## the reaction NiCl2* → NiCl* + Cl* on Ni/Si-terminated NiSi(111) precovered with 5.2 I per nm², 1.16 nm² cell
harmonic transition-state theory on RPBE//rev-vdW-DF2 results
remark: the layer rearranges into a higher form than its reference, and a lower one may exist; the barrier may be too high, as the path starts above the reactants' lowest state; the saddle has no imaginary mode on a rigid slab; the saddle is mainly another motion than the bond's breaking
log10 of the reverse rate constant in s⁻¹ at 300 °C, per site at unit coverages: 3.9

## CH2C(CH2)NH(ads) → CH2C(CH2)N(ads) + H(ads) on Al/Cu-terminated η2-CuAl(001) in the b < c < a axis setting
rev-vdW-DF2 results
remark: this method missed its lab check
activation energy from the adsorbed reactant: 1.70 eV

## IrO2 (P42/mnm), vacancy-mediated migration of manganese, on Ir's site, paired with a vacancy of Ir
RPBE on r²SCAN geometries results
remark: not checked against measurements; a saddle isn't fully relaxed; a lower path may be missing; activation energies built on it missed their lab check
3D migration barrier: 3.82 eV
highest transition-state energy among the impurity hops, referenced to the ground-state impurity–vacancy complex: 2.35 eV

## clean Ge(001)-2×1, reaction P (second layer) + Ge (top layer) → P (top layer) + Ge (second layer) (direct exchange between the top two layers; the two bonded atoms swap places directly, with no adatom or vacancy to help), 2.56 nm² cell
HSE06-D3(BJ)//r²SCAN+rVV10 results
remark: not checked against measurements; its electronic state is in doubt; the reference surface relaxed to a lower form
Ea: 1.75 eV

## a-SiO2 with 4.1 F atoms/nm², etch step (*O)2SiF2 + H2O(g) → (*O)SiF2(OH) + *OH (H2O breaking the Si-O back bond; once the site has reacted with 1 HF), at the Si that starts bonded to F at 1.56, F at 1.57, O at 1.60 and O at 1.60 Å, whose 1.60 Å bond breaks, 1.45 nm² cell
HSE06-D3(BJ)//r²SCAN+rVV10 results
remark: not checked against measurements; one patch of a glass that a learned potential made; one site of one small amorphous model; the surface is metastable, as it has a lower form
adsorption energy E_ads before reaction (negative = exothermic): -0.41 eV
E_rxn (product minus isolated reactants): -0.37 eV
ΔEr for the best of the sites examined (separated reactants to product): -0.43 eV

## clean Al(111) surface after addition of 1.2 H/nm², recoil ejection of AlH from the surface, kick along the outward normal to the group AlH as a whole, which has 9 Al-Al and 2 H-Al bonds to the surface and whose Al lies 0.86 Å below the highest atom, 0.83 nm² cell at 0 K, one trajectory after a recoil of 4.734 eV, the departing fragment being the kicked atoms with any ligands that hung on them, less any that have broken away
r²SCAN molecular dynamics results
force pulling the departing fragment back at t = 80.79 fs: 1.57 eV/Å
force pulling the departing fragment back at t = 99.16 fs: 0.49 eV/Å
force pulling the departing fragment back at t = 122.45 fs: 0.27 eV/Å

## clean MgO(100), ordered monolayer of the amine C4H11N (R-NH2 → RNH2*, R = butyl), 3.25 molecules per nm², 2 per cell
BEEF-vdW on rev-vdW-DF2 geometries results
remark: this kind of calculation missed its lab check; such changes were mostly too negative
ΔΦ (vacuum level shift, no band bending): -1.09 eV

## the reaction AlH3(N(CH3)3)* → AlH3* + N(CH3)3* on Al-terminated Al3Ta(110) precovered with 17.2 Al per nm², 1.4 nm² cell
RPBE//rev-vdW-DF2 results
activation energy from the adsorbed reactant: 0.75 eV
transition-state energy relative to the gas-phase reactant: 0.74 eV
difference in gas-referenced transition-state energy between the covered and clean surfaces (covered − clean): 1.04 eV